DFT results

amorphous InGaZnO4 (cooled at 3 K/ps), O atom (neighbours Ga at 1.87 Å (which has 5 O), Zn at 1.95 Å (4 O), In at 2.18 Å (6 O); 3.51 Å from the defect) at an O vacancy holding one H (charge -1; as H on metal; the missing O was bonded to 1 In, 1 Ga and 1 Zn; nearest metals In at 1.7 Å, Ga at 1.8 Å, Zn at 2.1 Å, Zn at 2.8 Å and Ga at 3.1 Å) by LAK ΔSCF on r²SCAN geometries (remark: not checked against measurements; a learned potential made the glass; metals trap two of the electrons, and in HSE06 such forms are almost never as stable as charge +1; without the cell's charged background, about 0.2 eV higher per unit of positive charge) => core-level O 1s binding-energy shift (relative to its element's mean in the defect-free film) -0.37 eV
the gas-phase dissociative ionization e⁻ + Hf(tBu)Cl3 → Hf(tBu)Cl2 + Cl⁺ + 2 e⁻ by B2GP-PLYP-D3(BJ)//ωB97X-D3(BJ) (remark: not checked against measurements) => thermochemical threshold energy at 0 K 18.36 eV
TiN (Fm-3m, #225), relaxed [111] tensile loading at a fixed hydrostatic pressure of 4 GPa, with the pressurized crystal as the stress and strain reference by r²SCAN (remark: past the first instability in r2SCAN) => lowest phonon frequency (over a small supercell's wavevectors without the translations, negative if imaginary, at 17.5% tensile strain) -1.52 THz, lowest phonon frequency (over a small supercell's wavevectors without the translations, negative if imaginary, at 20% tensile strain) -2.88 THz, lowest phonon frequency (over a small supercell's wavevectors without the translations, negative if imaginary, at 22.5% tensile strain) -3.76 THz, lowest phonon frequency (over a small supercell's wavevectors without the translations, negative if imaginary, at 25% tensile strain) -6.26 THz, lowest phonon frequency (over a small supercell's wavevectors without the translations, negative if imaginary, at 37.5% tensile strain) -13.44 THz
Sc_Mo defect in a free-standing 2H-MoTe2 monolayer by dielectric-dependent range-separated hybrid r²SCAN (remark: a charge is only barely stable; such values missed their lab check) => transition level above valence band (+1/0) 0.08 eV, transition level below conduction band (+1/0) 1.82 eV, transition level relative to the vacuum level (+1/0) -5.31 eV
Ni3Hf (P6_3/mmc, #194), crystal structure from r2SCAN by r²SCAN+SOC + Boltzmann transport with a constant mean free path (remark: not checked against measurements) => transverse orbital magnetoresistance Δρ/ρ (averaged over three axes, with field times mean free path at 100 T nm) 1.6 %, transverse orbital magnetoresistance Δρ/ρ (averaged over three axes, with field times mean free path at 1000 T nm) 59 %, longitudinal orbital magnetoresistance Δρ/ρ (averaged over three axes, with field times mean free path at 100 T nm) 0.33 %, longitudinal orbital magnetoresistance Δρ/ρ (averaged over three axes, with field times mean free path at 1000 T nm) 6.5 %
reaction Ru(C6H6)(chd)* → Ru(cyclo[CCHCHCHCHCH])(chd)* + H* on Ru/Si-terminated CsCl-type RuSi(110), chd: 1,3-cyclohexadiene by RPBE//rev-vdW-DF2 (remark: the barrier may be too low, as DFT didn't follow the whole path) => energy of the transition state relative to the gas-phase reactant 1.18 eV
the gas-phase reaction Al(CH3CH(CH2)CH3)3 → Al(CH3CH(CH2)CH3) + CH3CH(CH3)CH2CH2CH(CH3)CH3 by ωB97M(2)//PBE0-D3(BJ) (remark: not checked against measurements) => reaction enthalpy at 298 K 133.3 kJ/mol
clean NiSi(010) with adsorbed MoO2Cl2, face indexed in Pnma with b the shortest axis, non-dissociative adsorption, θ = 0.89 nm⁻² by rev-vdW-DF2 (remark: may include a relaxation of the slab itself; the thin slab distorts; the surface is metastable, as it has a lower form) => shortest bond from adsorbate Mo to surface Ni 2.62 Å